With PBEsol, we obtain for Ta substituting for Mg in geikielite (MgTiO3) in R-3 (1 in 14) a net spin magnetisation per cell of 3 μB and a largest local magnetic moment (spin contribution) of 0.200 μB.
With HSEsol, we obtain for the (110) surface plane of La4GeP2 in No. 63 (8.1 Å thin film) a calculated band gap of 0.0 eV.
Calculations on the (110) surface plane of full-Heusler ScPd2Pb (9.3 Å thin film) with WC yield a mean density of states in a window of roughly ±0.2 eV centred on EF of 0.614 states/eV per atom.
With r2SCAN+rVV10, we obtain for the V_{Ta}× defect in TaCoSi in No. 62 (supercell size: 24 atoms, reference: pure elements) a defect formation energy of 3.9 eV.
Calculations on the P_{S} defect in Rb3KS2 in No. 115 (substituted fraction x = 1/8) with SCAN0 (remark: doubtful: differences from other cells or methods may come from unequal k-meshes, smearings or other settings) yield a largest local magnetic moment (spin contribution) of 0.333 μB.
With r2SCAN, we obtain for Au2Cu2Sn3Bi in No. 156 a volume per atom of 21 A^3/atom.
With PET-MAD-S 1.6 (machine-learned potential), we obtain for the (11-20) surface plane of AuCuSnBi in No. 156 (6.5 Å thin film) a specific surface energy of 0.7 J m⁻².
With rVV10, we obtain for the Cd_{Ga} defect (site 2 of 2) in GaSH in No. 1 (substituted fraction x = 1/8) (remark: doubtful: the moment doesn't fit the electron count, so bands are partly filled on this k-mesh) a calculated max. energy gap near EF of 1.264 eV and a calculated energy gap between occupied and unoccupied states of 0.000 eV.
Calculations on the (100) surface plane of Sc2Co2Zn in No. 71 (7.9 Å thin film) with r2SCAN yield a mean density of states in a window of roughly ±0.2 eV centred on EF of 0.783 states/eV per atom.
Calculations on Be3HgTe4 in No. 215 with HSE06 yield a reciprocal of the direction-averaged inverse hole effective mass of 0.275 m_e, a Voigt–Reuss–Hill shear modulus of 30.76 GPa, a Hill-averaged Young's modulus of 77.82 GPa, a C11 of 85.65 GPa, a C12 of 39.96 GPa and a C44 of 37.53 GPa.
Calculations on the (110) surface plane of Ba3ZnN2O in No. 123 (11.5 Å thin film) with HISS yield an EA of 1.3 eV.
Calculations on the Cl_{Se} defect in NaAg3TiSe4 in No. 215 (substituted fraction x = 1/16) with HSE06 (remark: doubtful) yield a calculated max. energy gap near EF of 1.222 eV.
Calculations on NiAs-type AlAs with r2SCAN yield a unit-cell parameter a of 3.763 angstrom and a lattice parameter c of 5.895 angstrom.
With SevenNet-0 (machine-learned potential), we obtain for Au substituting for Rh in Zr5Rh2Pt in Fmmm (1 in 8) (remark: doubtful: it relaxed to a cell whose proportions differ from the given one's by over 8%) an energy of substitution of 0.5 eV.
With r2SCAN, we obtain for the Cr_{Cd} defect in Cu2CdSiS4 in No. 31 (substituted fraction x = 1/4) a net spin magnetisation per cell of 4 μB and a largest local magnetic moment (spin contribution) of 3.536 μB.
Calculations on PdAu2Sn6 in No. 12 with PBEsol yield a heat of formation of -0.2 eV/atom.